| Crystal | Space group | Case | Method | Remark | E_f [eV] |
|---|---|---|---|---|---|
| Hf2Ta2C3 | P-1 | neutral Hf interstitial, 35-atom cell, from the pure elements | hybrid DFT (HSE06) | doubtful: it includes the strain energy of another functional's geometry | 8.44 |
| CuCeOS | P4/nmm | V_O^{×} defect, 32-atom host supercell, chemical potentials taken from the elemental phases | DFT-PBEsol | - | 5.97 |
| CuCo2Y5 | Fmmm | V_Cu^{×} defect, 32-atom host supercell, chemical potentials taken from the elemental phases | DFT-PBEsol | doubtful: it relaxed to a cell whose proportions differ from the given one's by over 8% | 1.22 |
| Ta2NbW5 | Pmm2 | neutral W vacancy (site 2 of 3), 32-atom cell, from the pure elements | PET-MAD-S 1.6 (machine-learned potential) | - | 3.90 |
| CdPt5P | P4/mmm | P_Pt^{×} defect (11-fold site), 28-atom host supercell, chemical potentials taken from the elemental phases | DFT-PBEsol | - | 0.75 |
| Pb3SnSeTe3 | Pmm2 | neutral Te-on-Sn antisite, 32-atom cell, from the pure elements | MACE-MPA-0 (machine-learned potential) | - | 1.35 |
| YRuPdSi2 | I-4m2 | neutral H interstitial, 25-atom cell, from the pure elements | DFT-PBEsol | - | 0.09 |
| Ir3La7 | P6_3mc | Ir_La^{×} defect (site 3 of 3), 40-atom simulation cell, La-rich chemical potentials | r2SCAN+SOC | doubtful: it includes the strain energy of another functional's geometry | 2.91 |
| HfCuGaAl | Pmmm | neutral Cu-on-Al antisite, 32-atom cell, from the pure elements | hybrid DFT (HSE06) | doubtful: it includes the strain energy of another functional's geometry | 0.87 |
| AlGaMg3N4 | Cc | V_Mg^{×} defect (site 3 of 3), 36-atom host supercell, chemical potentials taken from the elemental phases | SCAN+rVV10 | doubtful: it includes the strain energy of another functional's geometry | 4.20 |
| Cu11Sb3 | Pm | V_Sb^{×} defect (site 2 of 3), 28-atom simulation cell, Cu-rich chemical potentials | DFT (LDA) | doubtful: it includes the strain energy of another functional's geometry | 2.39 |
| GaNi2Ti2 | P4/mbm | Ga_Ti^{×} defect, 30-atom host supercell, chemical potentials taken from the elemental phases | PET-OMat-S (machine-learned potential) | - | 0.74 |
| Zn5MgS5Se | Pm | V_S^{×} defect (site 3 of 5), 24-atom host supercell, chemical potentials taken from the elemental phases | PET-OMAD-S (machine-learned potential) | - | 3.70 |
| Fr2AsP2 | Fmmm | neutral P vacancy, 30-atom cell, from the pure elements | DFT-PBEsol | - | 1.60 |
| Zr4GeP2 | P2_1/m | V_P^{×} defect, 28-atom host supercell, chemical potentials taken from the elemental phases | PET-MAD-S 1.6 (machine-learned potential) | - | 3.98 |
| InSc6S4 | P2_1/m | In_S^{×} defect (site 2 of 2), 44-atom host supercell, chemical potentials taken from the elemental phases | DFT (r2SCAN) | - | 4.53 |
| Ga4N2PAs | Cm | As_i^{×} defect, 32-atom host supercell, chemical potentials taken from the elemental phases | PET-MAD-S 1.6 (machine-learned potential) | - | 2.73 |
| In3YLa2Te6 | C2/m | V_In^{×} defect (site 1 of 2), 36-atom host supercell, chemical potentials taken from the elemental phases | r2SCAN+SOC | doubtful: it includes the strain energy of another functional's geometry | 0.34 |
| Mg3S2Se | Cc | V_S^{×} defect (site 2 of 2), 48-atom host supercell, chemical potentials taken from the elemental phases | DFT (r2SCAN) | - | 4.83 |
| Pd3YSe4 | Pm-3n | V_Se^{×} defect, 32-atom host supercell, chemical potentials taken from the elemental phases | hybrid DFT (HSE06) | doubtful: it includes the strain energy of another functional's geometry | 2.49 |
| ordered InP0.375Sb0.625 | R3m | V_P^{×} defect (site 2 of 3), 48-atom host supercell, chemical potentials taken from the elemental phases | mBEEF | doubtful: it includes the strain energy of another functional's geometry | 2.22 |
| AuPt2Mg3 | P4/mmm | Mg_Au^{×} defect, 54-atom host supercell, chemical potentials taken from the elemental phases | rev-vdW-DF2 | doubtful: it includes the strain energy of another functional's geometry | 0.89 |
| ordered W0.5Mo0.5P1.25As0.75 | Cm | Mo_W^{×} defect (next to 3 As and 4 P), 36-atom host supercell, chemical potentials taken from the elemental phases | PET-OMat-S (machine-learned potential) | - | -0.53 |
| YMo6Se8 | R-3 | neutral Mo-on-Se antisite (next to 4 Mo), 30-atom cell, from the pure elements | DFT-PBEsol | - | 4.51 |
| ordered Ba0.8Sr0.2Te | R-3m | F_i^{×} defect, 30-atom host supercell, chemical potentials taken from the elemental phases | DFT (r2SCAN) | - | -2.92 |
| VKS2O8 | R-3 | neutral vanadium self-interstitial, 36-atom host supercell, chemical potentials taken from the elemental phases | DFT (r2SCAN) | - | 0.66 |
| VLiF4 | Cmmm | Vac_V^{×} defect, 24-atom host supercell, chemical potentials taken from the elemental phases | DFT (r2SCAN) | doubtful: it includes the strain energy of another functional's geometry | 8.13 |
| CaCsN3O6 | R3 | V_Ca^{×} defect, 44-atom host supercell, chemical potentials taken from the elemental phases | hybrid DFT (HSE06) | doubtful: it includes the strain energy of another functional's geometry | 9.32 |
| Ni9TiSi2 | P4/mmm | V_Ni^{×} defect (site 2 of 4), 48-atom host supercell, chemical potentials taken from the elemental phases | DFT (LDA) | doubtful: it includes the strain energy of another functional's geometry | 1.94 |
| GaIn2BP4 | Pm | Ga_In^{×} defect (site 1 of 2), 32-atom host supercell, chemical potentials taken from the elemental phases | DFT (r2SCAN) | - | -0.55 |
| NbTi2C3 | P-3m1 | neutral H interstitial, 24-atom cell, from the pure elements | DFT-PBEsol | - | 0.96 |
| Zn4Pt2Sr | P4_2/mnm | V_Pt^{×} defect, 28-atom host supercell, chemical potentials taken from the elemental phases | r2SCAN+SOC | doubtful: it includes the strain energy of another functional's geometry | 1.89 |